Computed values

We ran TASK on HfGeTe3 (space group No. 62) and found that its calculated bandgap is 0.75 eV.
We ran Boltzmann transport at a constant relaxation time (r²SCAN's bands fitted to HSE06's, with spin-orbit coupling) on BiSb3Te6 (space group R3m) (temperature: 300, bands: hse06) and found that its S (undoped, T = 300 K) is 194 μV K⁻¹.
When the (001) surface of As2S5 (space group Pccn) is calculated with r²SCAN, the surface energy is 0.01 J m-2.
When Mn4FeGa5 (space group P4/mmm) is calculated with r²SCAN+DMFT at 600 K with a fixed double counting, paramagnetic, with an assumed rate for phonons, the dc resistivity ρ at T = 600 K (DMFT) is 171 μΩ cm and the thermopower at 600 K from DMFT is -1.8 μV K⁻¹.
We ran Boltzmann equation in r²SCAN on Ge3P4 (space group No. 215) and found that its r2SCAN BTE coherent share of κ_lat at 300 K is 0.47 %, its ratio of maximum to minimum directional lattice thermal conductivity at 300 K from the Boltzmann transport equation with the r2SCAN functional is 1.00, its minimum principal component of κph(300 K) from the BTE at the r²SCAN level is 24.62 W/mK, its mean relative spectral width of the phonon modes at 300 K from Boltzmann transport theory at the r²SCAN level is 0.28 % and its average lattice thermal conductivity at 300 K (r2SCAN) is 24.62 W/mK.
When Ca5Ge2Bi (space group No. 140) is calculated with r²SCAN, the density ρ is 4.01 g/cm³, the decomposition energy (negative if stable) is -14 meV atom⁻¹, the E_coh is 3.42 eV per atom and the DOS(EF) is 0.06 per eV per atom.
When KGdW2O8 (space group C2/c) is calculated with r²SCAN+U, the bulk modulus B is 101 GPa.
When stannite Cu2ZnSiTe4 (space group No. 121) is calculated with strained cells' levels (r²SCAN, without spin-orbit coupling), the hole deformation potential is 2.0 eV.
We ran r²SCAN with independent particles and HSE06's gap, where absorption reaches 1 per μm on K2CuNbSe4 (space group No. 70) (gap: HSE06, wavelength: 589, thickness: 500) (remark: by direct transitions alone, 0.26 eV above the indirect gap) and found that its absorption onset (α = 1 μm⁻¹) is 2.83 eV.
We ran r²SCAN, for the best-conducting or the mean polarisation on Ca2PtGe3 (space group No. 191) and found that its lowest plasmon energy for the electric field along the most conductive direction or averaged over directions is 1.33 eV.
We ran r²SCAN on potassium metaantimonate (space group No. 148) and found that its net spin moment is 0.00 Bohr magnetons per atom.
We ran HSE06 on HfSbTe (space group No. 71) and found that its calculated bandgap is 0.00 eV.
When ordered AgGaSe0.5S1.5 (space group No. 5) is calculated with r²SCAN, the lattice thermal conductivity along the a axis at 300 K from the Boltzmann transport equation with r2SCAN is 0.71 W/mK, the r2SCAN lattice thermal conductivity κL in the b direction at 300 K from the phonon Boltzmann equation is 0.80 W/mK, the lattice thermal conductivity κL in the c direction at 300 K from the phonon BTE with the r2SCAN functional is 0.85 W/mK, the phonon mean free path at 50% cumulative lattice thermal conductivity at 300 K (BTE, r2SCAN) is 7.4 nm, the average LTC at 300 K excluding isotope scattering, from r2SCAN Boltzmann transport calculations is 0.79 W/mK and the four-phonon scattering fraction for heat-carrying modes at 300 K from the Boltzmann transport equation with r2SCAN is 29.0 %.
When La2Pt (space group No. 166) is calculated with r²SCAN, the net spin moment is 0.00 Bohr magnetons per atom.
We ran anisotropic Eliashberg theory in r²SCAN on Y3ZrN4 (space group No. 65) and found that its anisotropic Migdal–Eliashberg critical temperature Tc (r²SCAN, SOC-corrected where applicable) is 0.7 K.
When Ta3W2Mo4 (space group No. 139) (spin-orbit: if heavy) is calculated with Ziman's formula (on r²SCAN's electron-phonon coupling, with PBEsol's spin-orbit correction), the temperature coefficient of the phonon-limited resistivity at 300 K is 0.375 % per K.
When Ag11V6O26 (space group No. 2) is calculated with r²SCAN+U, the bulk modulus B is 64 GPa.
When Sc8C2N3 (space group No. 12) is calculated with r²SCAN, the λ⟨ω²⟩ (r2SCAN, with any SOC correction) is 315 meV² and the logarithmic average phonon frequency ω_log in r2SCAN, including any spin-orbit correction is 38.0 meV.
We ran r²SCAN on BiRhTe (space group No. 198) and found that its shear modulus of elasticity is 60 GPa and its E-modulus is 150 GPa.
When Bi4MgS7 (space group No. 8) is calculated with HSE06, the calculated lowest direct bandgap is 1.79 eV.
We ran r²SCAN on LiTlZnSe2 (space group No. 156) and found that its calculated bandgap is 1.25 eV.
When Ag2CdGeTe4 (space group I-4) is calculated with r²SCAN's bands fitted to HSE06's (with spin-orbit coupling), the band gap used in the calculation (HSE06 with spin-orbit coupling) is 0.64 eV.
When ordered Mg0.25Hg0.75S (space group No. 121) (temperature: 300) is calculated with r²SCAN+rVV10, the lattice thermal conductivity κL in the c direction at 300 K from the phonon BTE with the r2SCAN functional is 0.37 W/mK.
When CaZrN2 (space group No. 166) is calculated with r²SCANh, the electronic dielectric constant is 7.78, the lowest zone-center optical phonon frequency is 134 cm^-1 and the max. Gamma-point phonon frequency (incl. LO/TO splitting) is 634 cm^-1.